Ga4AlP5 (Cm) by GFN1-xTB (tight binding) (remark: without LO-TO splitting) => ω_max(Γ) 383 cm⁻¹
AlInMgO4 (No. 74) by MACE-MPA-0 (machine-learned potential) (remark: without LO-TO splitting) => ω_max(Γ) 637 cm⁻¹
KCaBr2I (Pmma) by AM05 (remark: without LO-TO splitting) => ω_max(Γ) 216 cm⁻¹
MoSe2, atomically thin sheet, biaxial strain ε_∥ = +0.5% by DFT-PBE (remark: without LO-TO splitting) => ω_max(Γ) 342 cm⁻¹